DFT results

quartz-type boron arsenate / r²SCAN / B root mean square displacement (1D RMSD) at 298 K: 0.073 Å / As root mean square displacement (1D RMSD) at 298 K: 0.063 Å / O root mean square displacement (1D RMSD) at 298 K: 0.088 Å